r²SCAN run on rhombohedral chromium sesquisulfide finished: effective hole mass m_h* along the direction of largest mass = 1.20 mₑ, energy separation between the highest and second-highest valence bands at the VBM k-point = 0.06 eV, smallest vertical gap to the next band up among states near the conduction band edge = 0.00 eV, minimum energy spacing between the highest and second-highest valence bands near the band edge = 0.00 eV
r²SCAN run on tetragonal copper iron sulfide (I-42d) finished: effective hole mass m_h* along the direction of largest mass = 2.37 mₑ, energy separation between the highest and second-highest valence bands at the VBM k-point = 0.07 eV, smallest vertical gap to the next band up among states near the conduction band edge = 0.13 eV, minimum energy spacing between the highest and second-highest valence bands near the band edge = 0.00 eV
r²SCAN run on tetragonal NaMnAs (P4/nmm) finished: effective hole mass m_h* along the direction of largest mass = 10.77 mₑ, energy separation between the highest and second-highest valence bands at the VBM k-point = 0.00 eV, smallest vertical gap to the next band up among states near the conduction band edge = 0.00 eV, minimum energy spacing between the highest and second-highest valence bands near the band edge = 0.00 eV
r²SCAN run on orthorhombic ZnGa2SiN4 (Pmn21) finished: effective hole mass m_h* along the direction of largest mass = 1.95 mₑ, energy separation between the highest and second-highest valence bands at the VBM k-point = 0.42 eV, smallest vertical gap to the next band up among states near the conduction band edge = 2.23 eV, minimum energy spacing between the highest and second-highest valence bands near the band edge = 0.01 eV, splitting between the spin-up and spin-down conduction band minima = 0.00 eV, abs(E_v↑ − E_v↓) = 0.00 eV
r²SCAN+rVV10 run on rhombohedral Ba2PCl (R-3m) finished: effective hole mass m_h* along the direction of largest mass = 11.15 mₑ, energy separation between the highest and second-highest valence bands at the VBM k-point = 0.09 eV, smallest vertical gap to the next band up among states near the conduction band edge = 2.29 eV, minimum energy spacing between the highest and second-highest valence bands near the band edge = 0.00 eV, limited electron density-of-states effective mass = 1.14 mₑ
r²SCAN+rVV10 run on monoclinic Ag2HgSiSe4 (Pc) finished: effective hole mass m_h* along the direction of largest mass = 2.02 mₑ, energy separation between the highest and second-highest valence bands at the VBM k-point = 0.11 eV, smallest vertical gap to the next band up among states near the conduction band edge = 1.07 eV, minimum energy spacing between the highest and second-highest valence bands near the band edge = 0.02 eV
r²SCAN+rVV10 run on orthorhombic TiGeTe4 (Cmc21) finished: effective hole mass m_h* along the direction of largest mass = 0.84 mₑ, energy separation between the highest and second-highest valence bands at the VBM k-point = 0.17 eV, smallest vertical gap to the next band up among states near the conduction band edge = 0.00 eV, minimum energy spacing between the highest and second-highest valence bands near the band edge = 0.08 eV, splitting between the spin-up and spin-down conduction band minima = 0.00 eV, abs(E_v↑ − E_v↓) = 0.00 eV
r²SCAN+rVV10 run on rhombohedral Li4AgCl5 (R-3m) finished: effective hole mass m_h* along the direction of largest mass = 29.46 mₑ, energy separation between the highest and second-highest valence bands at the VBM k-point = 0.23 eV, smallest vertical gap to the next band up among states near the conduction band edge = 2.31 eV, minimum energy spacing between the highest and second-highest valence bands near the band edge = 0.13 eV, splitting between the spin-up and spin-down conduction band minima = 0.00 eV, abs(E_v↑ − E_v↓) = 0.00 eV
r²SCAN+rVV10 run on orthorhombic SrAg2GeSe4 (I222) finished: effective hole mass m_h* along the direction of largest mass = 0.73 mₑ, energy separation between the highest and second-highest valence bands at the VBM k-point = 1.88 eV, smallest vertical gap to the next band up among states near the conduction band edge = 1.50 eV, minimum energy spacing between the highest and second-highest valence bands near the band edge = 1.77 eV, max(m_e*, m_h*) over all directions = 0.73 mₑ
r²SCAN+rVV10 run on monoclinic AgCrTiS4 (P2/m) finished: effective hole mass m_h* along the direction of largest mass = 0.78 mₑ, energy separation between the highest and second-highest valence bands at the VBM k-point = 0.18 eV, smallest vertical gap to the next band up among states near the conduction band edge = 0.05 eV, minimum energy spacing between the highest and second-highest valence bands near the band edge = 0.10 eV
r²SCAN run on rhombohedral SrCaGaSbO6 (R3) finished: effective hole mass m_h* along the direction of largest mass = 2.00 mₑ, energy separation between the highest and second-highest valence bands at the VBM k-point = 0.76 eV, smallest vertical gap to the next band up among states near the conduction band edge = 3.63 eV, minimum energy spacing between the highest and second-highest valence bands near the band edge = 0.33 eV
r²SCAN+rVV10 run on cubic Cu4ZrTe4 (P-43m) finished: effective hole mass m_h* along the direction of largest mass = 1.21 mₑ, energy separation between the highest and second-highest valence bands at the VBM k-point = 0.09 eV, smallest vertical gap to the next band up among states near the conduction band edge = 0.23 eV, minimum energy spacing between the highest and second-highest valence bands near the band edge = 0.00 eV, n-type N_v*K* = 5.0
r²SCAN run on LiBiOI2 (P4/nmm) finished: effective hole mass m_h* along the direction of largest mass = 5.47 mₑ, energy separation between the highest and second-highest valence bands at the VBM k-point = 0.26 eV, smallest vertical gap to the next band up among states near the conduction band edge = 0.86 eV, minimum energy spacing between the highest and second-highest valence bands near the band edge = 0.00 eV, electron effective mass averaged in the layer plane from r2SCAN = 0.21 mₑ
r²SCAN+rVV10 run on monoclinic Zn2GeSiAs4 (C2) finished: effective hole mass m_h* along the direction of largest mass = 0.37 mₑ, energy separation between the highest and second-highest valence bands at the VBM k-point = 0.13 eV, smallest vertical gap to the next band up among states near the conduction band edge = 0.01 eV, minimum energy spacing between the highest and second-highest valence bands near the band edge = 0.05 eV, splitting between the spin-up and spin-down conduction band minima = 0.00 eV, abs(E_v↑ − E_v↓) = 0.00 eV
r²SCAN run on monoclinic Tl2ZnSe2S2 (C2) finished: effective hole mass m_h* along the direction of largest mass = 2.26 mₑ, m*_DOS,h = 0.57 mₑ, energy separation between the highest and second-highest valence bands at the VBM k-point = 0.27 eV, minimum energy spacing between the highest and second-highest valence bands near the band edge = 0.19 eV
r²SCAN run on InAlTeO6 (P312) finished: effective hole mass m_h* along the direction of largest mass = 17.04 mₑ, energy separation between the highest and second-highest valence bands at the VBM k-point = 0.56 eV
r²SCAN+rVV10 run on TlInS2 (P63/mmc) finished: effective hole mass m_h* along the direction of largest mass = 2.12 mₑ, energy separation between the highest and second-highest valence bands at the VBM k-point = 0.98 eV, smallest vertical gap to the next band up among states near the conduction band edge = 0.00 eV, minimum energy spacing between the highest and second-highest valence bands near the band edge = 0.36 eV, limited electron density-of-states effective mass = 1.26 mₑ
r²SCAN+rVV10 run on RbHg2AsBr2 (P-4m2) (remark: or more) finished: effective hole mass m_h* along the direction of largest mass = 50 mₑ
r²SCAN+rVV10 run on tetragonal Ge4Si (I41/a) finished: effective hole mass m_h* along the direction of largest mass = 0.25 mₑ, energy separation between the highest and second-highest valence bands at the VBM k-point = 0.00 eV, smallest vertical gap to the next band up among states near the conduction band edge = 0.29 eV, minimum energy spacing between the highest and second-highest valence bands near the band edge = 0.00 eV, n-type N_v*K* = 14.6
r²SCAN run on monoclinic TlFeS2 (C2/m) finished: effective hole mass m_h* along the direction of largest mass = 8.03 mₑ, energy separation between the highest and second-highest valence bands at the VBM k-point = 0.26 eV, smallest vertical gap to the next band up among states near the conduction band edge = 0.00 eV, minimum energy spacing between the highest and second-highest valence bands near the band edge = 0.06 eV
r²SCAN run on tetragonal Na2FeAgAs2 (P-4m2) (remark: or more) finished: effective hole mass m_h* along the direction of largest mass = 50 mₑ
r²SCAN+rVV10 run on Ga2GeSe2 (P3m1) finished: effective hole mass m_h* along the direction of largest mass = 45.58 mₑ, m*_DOS,h = 1.14 mₑ, energy separation between the highest and second-highest valence bands at the VBM k-point = 0.00 eV, minimum energy spacing between the highest and second-highest valence bands near the band edge = 0.00 eV
r²SCAN run on thortveitite-type cadmium pyroarsenate finished: effective hole mass m_h* along the direction of largest mass = 8.88 mₑ, energy separation between the highest and second-highest valence bands at the VBM k-point = 0.48 eV, smallest vertical gap to the next band up among states near the conduction band edge = 4.33 eV, minimum energy spacing between the highest and second-highest valence bands near the band edge = 0.31 eV, splitting between the spin-up and spin-down conduction band minima = 0.00 eV, abs(E_v↑ − E_v↓) = 0.00 eV
r²SCAN run on CdSb2O6 (P-31m) finished: effective hole mass m_h* along the direction of largest mass = 13.57 mₑ, energy separation between the highest and second-highest valence bands at the VBM k-point = 0.32 eV, min[E_CB2(k) − E_CB1(k)] for k near the CBM = 4.05 eV, minimum energy spacing between the highest and second-highest valence bands near the band edge = 0.05 eV